Task: estimate the DFT-r2SCAN result for the tetragonal (P42/nmc) phase of ZrO2 doped with Tm on 6.25% of cation sites, with 1.56% of the O sites vacant for charge compensation (fully relaxed, single Zr30Tm2O63 SQS) (remark: the same calculation in r2SCAN+rVV10 missed its lab check).
Answer: relative energy (polar Pca2_1 phase = 0) 5.1 meV per formula unit

Q: What does DFT (LDA) give for magnesium and molybdenum co-doped HfO2, antipolar orthorhombic phase (Pbca), at 3.12% and 3.12% of cation sites, respectively (fully relaxed, single Hf30MgMoO64 SQS) (remark: not checked against measurements)?
A: The relative energy (polar Pca2_1 phase = 0) is -19.0 meV per formula unit.

Task: estimate the DFT-PBEsol result for the tetragonal (P42/nmc) phase of Hf0.25Zr0.75O2 doped with Al on 12.5% of cation sites, with 3.12% of the O sites vacant for charge compensation (fully relaxed, single Zr21Hf7Al4O62 SQS) (remark: the same calculation in r2SCAN+rVV10 missed its lab check; a more distorted form of the stress-free polar phase is lower; the tetragonal cell is distorted, and is tetragonal only on average).
Answer: relative energy (polar Pca2_1 phase = 0) -55.5 meV per formula unit

Q: What does HSE06 on r²SCAN+rVV10 geometries give for monoclinic Hf0.75Zr0.25O2 (P21/c) missing 6.25% of its O atoms, with the resulting vacancies uncompensated (fully relaxed, single Hf24Zr8O60 SQS) (remark: not checked against measurements)?
A: The relative energy (polar Pca2_1 phase = 0) is -50.4 meV per formula unit.

Q: What does DFT-r2SCAN give for monoclinic (P21/c) ZrO2 with Y on 9.38% of the cation sites and V on 9.38% of the cation sites (stress-free, one quasi-random Zr26Y3V3O64 cell) (remark: not checked against measurements; the polar phase is strongly distorted)?
A: The relative energy (polar Pca2_1 phase = 0) is -16.5 meV per formula unit.

Q: What does DFT-r2SCAN give for the non-polar Pbcn phase of HfO2 with 9.38% of the cations replaced by Y and 9.38% by V (fully relaxed, single Hf26Y3V3O64 SQS) (remark: not checked against measurements)?
A: The relative energy (polar Pca2_1 phase = 0) is 4.9 meV per formula unit.

Task: estimate the DFT (LDA) result for Hf0.75Zr0.25O2 + 6.25 at.% Ba (cation basis), orthorhombic Pbca, antipolar, with 3.12% of O sites empty to balance the dopant charge (fully relaxed, single Hf23Zr7Ba2O62 SQS) (remark: not checked against measurements).
Answer: relative energy (polar Pca2_1 phase = 0) -27.7 meV per formula unit

Task: estimate the DFT (LDA) result for antipolar orthorhombic (Pbca) Hf0.5Zr0.5O2 with Mg on 6.25% of the cation sites and Ta on 12.5% of the cation sites (stress-free, one quasi-random Hf13Zr13Ta4Mg2O64 cell) (remark: not checked against measurements).
Answer: relative energy (polar Pca2_1 phase = 0) -11.6 meV per formula unit